Calculations on the ligand transfer F* + SiHCl(CH3)2 → Cl* + SiHF(CH3)2, which hands Cl to a top Al atom (originally bonded to 5 F) on (11-20) facet of α-AlF3 (1.39 nm² supercell) with HSE06-D3(BJ)//r2SCAN+rVV10 (remark: r2SCAN+rVV10 missed its lab check on barriers; a lower path may exist; a more strongly bound state lies off this path; the ligand ends on another atom) yield an overall barrier (largest rise from any state to a later one, desorption included) of 0.90 eV.